Calculated properties

Formula; System; Method; Remark; Removal energy (at the easiest site found, with any ligands taken from the surface) [eV]
initially clean Ge(100)-p(2×2) with buckled dimers after adsorption of 6.3 HCl molecules per nm²; removal of one surface atom as GeCl4(g), 1.28 nm² cell; rev-vdW-DF2//r2SCAN+rVV10; "not checked against measurements; a rebuilt layer, which a real surface needn't reach; an upper bound"; 3.28